Computed values

crystal; system; functional; remark; result
perovskite polymorph of BaSnO3; C2/m phase, (110) film, biaxial strain of 0%; PBEsol; "not checked against measurements; its symmetry isn't settled; a negative frequency is imaginary"; "lowest optical phonon frequency ω(Γ) for the 20-atom cell with no LO-TO correction -17 cm-1; frequency of the highest zone-center optical mode (20 atoms per cell, no LO/TO splitting) 735 cm-1"
breakup of a free Nb(NH2) molecule into atomic niobium and NH2⁻ on electron capture; -; PBE0-D3(BJ)//ωB97X-D3(BJ); not checked against measurements; thermochemical threshold at 0 K 3.25 eV